Computed values

## fluorite O$_2$Pu
r²SCAN and HSE06 results
position of the strongest infrared absorption band: 312 cm-1
maximum IR mode intensity: 2865 km/mol
summed IR intensity ΣI_IR: 2865 km/mol
highest longitudinal-optic (LO) polar mode frequency: 570 cm-1
observed: zone-centre LO phonon = 578 cm⁻¹ (1LO Raman band, Raman spectroscopy)

## W2MoSe2S4 (P-6m2)
r²SCAN and r²SCAN+rVV10 results
static dielectric constant ε$_0$: 11

## BaGdCuSe3 (Cmcm)
r²SCAN+rVV10 results
Ba-projected mean phonon frequency: 84 cm-1
Gd-projected mean phonon frequency: 107 cm-1
Cu-projected mean phonon frequency: 112 cm-1
Se-projected mean phonon frequency: 141 cm-1

## beta-O$_5$V$_2$, at 300 kelvin
r²SCAN+rVV10 results
phonon frequency at which cumulative κ$_{lat}$ reaches 50% of the total: 78 cm-1
phonon frequency at which cumulative κ$_{lat}$ reaches 90% of the total: 348 cm-1

## MgZnTe2 (P-4m2)
r²SCAN and r²SCAN+rVV10 results
static dielectric constant ε$_0$: 9

## Ru$_3$VY$_2$ (P6$_3$/mmc, hexagonal)
r²SCAN results
ω$_p$ (E ∥ a): 2.6 eV
plasma energy along the c axis: 2.7 eV

## AsSeSi (Pnna, orthorhombic)
r²SCAN+rVV10 and r²SCAN results
position of the strongest infrared absorption band: 363 cm-1
maximum IR mode intensity: 186 km/mol
summed IR intensity ΣI_IR: 565 km/mol
highest longitudinal-optic (LO) polar mode frequency: 495 cm-1

## GaOSbSr (P6$_3$mc, hexagonal)
r²SCAN results
peak electromechanical coupling k² of the shear thickness mode: 4.8 %
max. e31,f (clamped film): 0.33 C/m2
max. energy harvesting FoM: 0.93 GPa